Simulation summary

rVV10 run on monoclinic C8H10N2O3 (Cc) finished: calculated VBM–CBM gap = 2.54 eV
HISS run on Cu3Au-type Ir3Ti, P = 8 GPa finished: calculated VBM–CBM gap = 0.00 eV
DFT-PBEsol run on Pd3Co2In2 (C2/m), -1.5% biaxial strain in the (100) plane finished: calculated VBM–CBM gap = 0.00 eV
r2SCAN+rVV10 run on hexagonal PbInTi4N2 (P-6m2) finished: calculated VBM–CBM gap = 0.00 eV
DFT (r2SCAN) run on rhombohedral ordered Hg0.4Mg0.6Te (R3m) finished: calculated VBM–CBM gap = 0.79 eV
r2SCAN+D3(BJ) run on hexagonal MoSe2 (molybdenum diselenide) (P-6m2), P = 4 GPa finished: calculated VBM–CBM gap = 0.81 eV; vs measured: MoSe2 (P63/mmc): band gap = 1.1 eV (n-type)
M06-2X run on trigonal Ta2SrPb3O9 (P-3m1) finished: calculated VBM–CBM gap = 6.79 eV
PBEsol+DMFT run on trigonal VZr2Hf3N6 (P3m1), (0001)-plane biaxial strain: +2%, cell clamped out of plane finished: calculated VBM–CBM gap = 0.00 eV
MS-B86bl run on Cu2CdGeTe4 (I-4) finished: calculated VBM–CBM gap = 0.00 eV
hybrid DFT (HSE06) run on monoclinic CoCaSr2S6 (P21/c), nonmagnetic calculation finished: calculated VBM–CBM gap = 0.00 eV
HSE12 run on Al2Ga3N3As2 (C2), +1.5% biaxial strain in the (001) plane finished: calculated VBM–CBM gap = 2.25 eV
MS-PBEl run on triclinic C20H12N4NiS8 (P-1), P = 4 GPa finished: calculated VBM–CBM gap = 0.00 eV
DFT (r2SCAN) run on orthorhombic InScS3 (Cmc21) finished: calculated VBM–CBM gap = 2.01 eV
hybrid DFT (HSE06) run on orthorhombic Al2B3As3Sb2 (Imm2), [010] axis strained uniaxially by +2% finished: calculated VBM–CBM gap = 0.00 eV
AM05 run on monoclinic CaGe2O5, P = 16 GPa finished: calculated VBM–CBM gap = 3.54 eV
rVV10 run on tetragonal CS2 (carbon disulfide) (P42/mnm), P = 0.5 GPa finished: calculated VBM–CBM gap = 2.42 eV
MN15 run on tetragonal Nb2TaSr4LiO12 (I4/mmm) finished: calculated VBM–CBM gap = 5.92 eV
DFT (r2SCAN) run on rhombohedral arsenic telluride, +2.4% [0001] uniaxial strain, lateral dimensions fixed finished: calculated VBM–CBM gap = 0.30 eV; vs measured: unstrained As2Te3 (C2/m): band gap = 1.0 eV (298 K)
DFT-PBEsol run on monoclinic ordered In0.6Sc0.4N (C2/m), +3% [001] uniaxial strain, lateral dimensions fixed finished: calculated VBM–CBM gap = 1.10 eV
hybrid DFT (HSE06) run on orthorhombic Ni2Sc7Te2 (Imm2), +3% [100] uniaxial strain, lateral dimensions fixed finished: calculated VBM–CBM gap = 0.00 eV
hybrid DFT (HSE06) run on trigonal Ta5ZrC4 (P3m1) finished: calculated VBM–CBM gap = 0.00 eV
r2SCAN+SOC run on hexagonal Ga2Pt4TaSc (P-6m2), P = 9 GPa finished: calculated VBM–CBM gap = 0.00 eV
hybrid DFT (HSE06) run on SiSn (P-3m1) (remark: doubtful) finished: calculated VBM–CBM gap = 0.90 eV
HISS run on trigonal PdCo5 (P-3m1) finished: calculated VBM–CBM gap = 0.00 eV
DFT (r2SCAN) run on CdGaSiN3 (Cc) finished: calculated VBM–CBM gap = 2.11 eV
hybrid DFT (HSE06) run on tetragonal Al2Pd2La (P4/nmm), under biaxial strain of +0.5% in the (001) plane finished: calculated VBM–CBM gap = 0.00 eV
HISS run on orthorhombic PdPtNi4Mn2 (Pmmm) finished: calculated VBM–CBM gap = 0.00 eV
GLLB-SC run on cubic cesium silver bismuth chloride, under biaxial strain of -0.75% in the (001) plane finished: calculated VBM–CBM gap = 3.31 eV; vs measured: unstrained Cs2AgBiCl6 (elpasolite (double perovskite), Fm-3m): band gap = 2.77 eV (powder, indirect)
DFT (r2SCAN) run on orthorhombic SnV2 (Cmcm) finished: calculated VBM–CBM gap = 0.00 eV
DFT-PBEsol run on tetragonal AlPd6Sb (P4/mmm) (remark: doubtful: it relaxed to a cell whose proportions differ from the given one's by over 8%) finished: calculated VBM–CBM gap = 0.00 eV
HSE06@PBE run on HfSSe, freestanding sheet finished: calculated VBM–CBM gap = 1.73 eV
DFT (LDA) run on cubic ordered Hf0.75Ti0.25O2 (Pm-3m) finished: calculated VBM–CBM gap = 1.61 eV